Calculated properties

Q: What does r2SCAN give for Mn<sub>4</sub>Fe<sub>3</sub>Ga<sub>2</sub> (P-1)?
A: The B<sub>0</sub> is 104 GPa.

Task: estimate the r2SCAN result for AuO<sub>2</sub> (P4<sub>2</sub>/mnm).
Answer: B<sub>0</sub> 199 GPa